{"formula": "orthorhombic Ba5Ti4MoO15", "sg": "Cmmm", "xc": "r2SCAN meta-GGA", "nearest-neighbour Ti–O distance [Å]": 1.99, "nearest-neighbour Mo–O distance [Å]": 2.00, "nearest-neighbour Ba–O distance [Å]": 2.79}
{"formula": "cubic ordered Ga0.75Al0.25N (110)", "sg": "P-43m", "case": "Ga2N2 termination above GaAlN2, from the bulk band edges", "xc": "HSE06 hybrid DFT", "E_vac − E_CBM [eV]": 3.08}
{"formula": "2H-MoS2", "case": "substitutional N impurity at the S site next to a substitutional F impurity at the S site", "xc": "HSE06 hybrid DFT", "μ_spin(q = 0) [μ_B]": 0, "μ_spin(q = -1) [μ_B]": 1}
{"formula": "orthorhombic TiCu2 (100)", "sg": "Cmcm", "case": "Cu termination above Ti", "xc": "r2SCAN meta-GGA", "γ_surf [J m-2]": 2.31}
{"formula": "rhombohedral Rb2Nb6VCl18 (11-20)", "sg": "R-3", "case": "half a layer of Cl termination above 2 Cl, Cl, Nb, half a layer of Cl and NbCl, from the bulk band edges", "xc": "HSE06 hybrid DFT", "E_vac − E_CBM [eV]": 4.02}
{"formula": "monoclinic Ge(SO3)2", "sg": "P21/c", "case": "O vacancy, at (0.28, 0.17, 0.97) on a 4e lattice site", "xc": "DD-RSH-CAM", "(+2/+1) thermodynamic transition level above the valence band edge [eV]": 2.03, "(+2/+1) thermodynamic transition level below the conduction band edge [eV]": 5.24, "(+1/0) thermodynamic transition level above the valence band edge [eV]": 3.80, "(+1/0) thermodynamic transition level below the conduction band edge [eV]": 3.47, "(0/-1) thermodynamic transition level above the valence band edge [eV]": 5.53, "(0/-1) thermodynamic transition level below the conduction band edge [eV]": 1.75}
{"formula": "triclinic Ni(N2H5)2(SO4)2 (001)", "sg": "P-1", "case": "H termination above H and 2 O, from the bulk band edges", "xc": "HSE06 hybrid DFT", "E_vac − E_VBM [eV]": 6.94}
{"formula": "orthorhombic MgTa2O6", "sg": "Pbcn", "case": "native Ta interstitial", "xc": "r2SCAN with HSE06 band edges", "remark": "further charges may be stable", "number of unpaired electrons (q = -3)": 2}
{"formula": "hexagonal Nb2NiAl3 (10-11)", "sg": "P63/mmc", "case": "Nb termination above NbAl", "xc": "r2SCAN meta-GGA", "work function φ [eV]": 3.89}
{"formula": "HfO2", "sg": "Pca21", "case": "Mg on Hf's site next to Y on Hf's site", "xc": "HSE06 hybrid DFT", "remark": "shallow levels aren't counted", "highest charge state in which the defect is stable [e]": 0, "min. stable charge state [e]": -3}
{"formula": "LaCo2Ge2", "sg": "I4/mmm", "case": "(001) surface, ending in half a plane of La over Ge", "xc": "r2SCAN meta-GGA", "vertical relaxation of surface lanthanum (negative towards the centre of the slab) [Å]": -0.35}
{"formula": "monoclinic RbNa7Co2O6 (110)", "sg": "C2/m", "case": "half a layer of Rb termination above Na, from the bulk band edges", "xc": "r2SCAN+U", "E_vac − E_VBM [eV]": 2.44}
{"formula": "K2NiF4-type K2MnF4 (101)", "case": "half a layer of F termination above K, from the bulk band edges", "xc": "HSE06 hybrid DFT", "E_vac − E_CBM [eV]": 0.33}
{"formula": "monoclinic SrTeO3", "sg": "P21/c", "case": "neutral Te vacancy, tellurium-rich environment", "xc": "r2SCAN meta-GGA", "ΔEf [eV]": 5.75}
{"formula": "Y6Ni20P13", "sg": "P-6", "case": "(21-30) surface, ending in Y over Ni, Y and P and, on the other side, ending in YNiP over NiP and P", "xc": "r2SCAN meta-GGA", "mean E_surf [J m-2]": 1.82, "mean surface stress (fxx + fyy)/2 (tension positive) [N/m]": 0.5}
{"formula": "Sr3LaP3", "sg": "P213", "case": "(110) surface, ending in P over Sr2P", "xc": "r2SCAN+rVV10", "γ_surf [J m-2]": 1.08}